Calculated properties

CrPd₃ (I4/mmm, No. 139) by r²SCAN+SOC => magnetic anisotropy constant K -1.50 MJ/m³, MCA energy -0.55 meV per magnetic atom
beta-Tl₂TeO₃, Nb_Te center by r²SCAN+rVV10 with HSE06 band edges => zero-phonon energy for electron capture at a centre of charge 0 1.57 eV, relaxation energy for electron capture in charge state 0 0.67 eV, average phonon energy for electron capture in charge state 0 50 meV, classical electron capture barrier for charge state 0 0.31 eV, peak photon energy emitted if electron capture by the 0 charge state is radiative 0.91 eV, spectral width of the emission at T = 300 K (e⁻ capture, initial q = 0) 0.50 eV
La₂FePt₃Si₄ (P4̄m2, No. 115) by DFT-r2SCAN => Weiss constant θ -317 K
Sc₃AgAu₂ (P4/mmm, No. 123) by DFT-r2SCAN => gold electric field gradient (Vzz) -3.03 ×10²¹ V/m², asymmetry parameter η of the Au EFG tensor 0.00, modulus of the gold nuclear quadrupole coupling e²Qq/h 40.1 MHz, highest ν_NQR(Au) 20.0 MHz
mackinawite (FeS) (P4/nmm) by r²SCAN+rVV10 shifted to the HSE06 gap => theoretical absorption edge offset above Eg 0.22 eV, direct absorption onset at α = 10 μm⁻¹ 2.85 eV, α_direct at λ = 589 nm 0.00 per μm, ideal solar cell efficiency for a 0.5 μm thick absorber with direct absorption only 15.6 %
PtTe (Cmcm, No. 63) by DFT-r2SCAN => T_vis of a 10 nm film 31 %
Co₂ZnSn (P4/mmm, No. 123) by r²SCAN+SOC => magnetic anisotropy constant K 0.50 MJ/m³, MCA energy 0.084 meV per magnetic atom
AgAuS₂ (P2₁/c, No. 14) by r²SCAN shifted to the HSE06 gap => α_direct at λ = 589 nm 27 per μm
Ir₂VGa (P4/mmm, No. 123) by DFT-r2SCAN => iridium electric field gradient (Vzz) 15.2 ×10²¹ V/m², asymmetry parameter η of the Ir EFG tensor 0.02, modulus of the iridium nuclear quadrupole coupling e²Qq/h 300 MHz, highest ν_NQR(Ir) 150 MHz
Li₄Ba₃Sn₈ (C2/m, No. 12), conduction-band electrons by r²SCAN+SOC (remark: The undoped crystal's own electrons and holes change the coefficient by 10 μV/K or more up to 10²⁰ per cm³ at 300 K, up to 10²¹ at 600 K and up to 10²¹ at 900 K, and the second set's often at heavier doping and lower temperature too. Those values hang on the overlap, and on giving electrons and holes the same relaxation time. r2SCAN can close a real gap. HSE06 gives these bands no gap) => Seebeck coefficient at 300 K and a carrier concentration of 1e+21 cm⁻³ -8 μV K⁻¹
GaN/In₀.₃₁₂₅Al₀.₃₇₅Ga₀.₃₁₂₅N heterojunction on GaN(0001) by HSE06+SOC (remark: this method failed a lab check: barrier for holes) => VBO (first layer relative to the second layer) -0.028 eV
La₃CuGeSe₇ (P6₃, No. 173), geometry optimized at the r²SCAN+rVV10 level by G0W0 from r²SCAN => theoretical smallest valence-to-conduction band separation at the same k-point 2.42 eV [experiment: band gap = 2.0 eV (hexagonal, approximate value)]
CsK₂Np₂O₇ (P2₁/m, No. 11) by DFT-r2SCAN => heat of formation -2.78 eV per atom
V3Co2Pt3 (Pmmm) by DFT-r2SCAN => asymmetry parameter η of the Co EFG tensor 0.08
GeOSe (P2₁/c, No. 14) by r²SCAN+rVV10 => Ge root mean square displacement (1D RMSD) at 298 K 0.113 Å, O root mean square displacement (1D RMSD) at 298 K 0.148 Å, Se root mean square displacement (1D RMSD) at 298 K 0.151 Å
non-crystalline SrTiO₃, Alᵢ center, site-averaged by DFT-HSE06 (remark: this method missed its lab check; a learned potential made the glass; only 1 of 6 sites gave a value) => vertical (Franck–Condon) +3 → +2 transition level above the VBM 4.14 eV, vertical (Franck–Condon) +3 → +2 transition level below the CBM 0.86 eV, vertical (Franck–Condon) +1 → +2 transition level above the VBM 1.56 eV, vertical (Franck–Condon) +1 → +2 transition level below the CBM 3.07 eV